Computed values

rVV10 gives Cr₅Ge₃ [I4/mcm, tetragonal] an average volume per atom of 13.1 Å^3/atom.